A two-dimensional (2D) nanosheet of TiCrCl₆ was studied in HSE06 hybrid DFT (remark: doubtful: the cell and its end members may not have kept one structure), where its energy of mixing from CrCl3 and TiCl3 as such sheets equals 1.476 meV/atom.